Within HSE06 at r2SCAN's lattice, interstitial nitrogen (Nᵢ) in cubic GaAs (orthorhombic C_2v center, charge q = 0) is found to have a N-As bond distance at the defect in the 64-site cell with one k-point of 1.787 Å.